First-principles data

* CsNaBeF4 (space group P63): GGA-PBEsol frequency of the highest optical mode at Γ in the computed cell 821.1 cm-1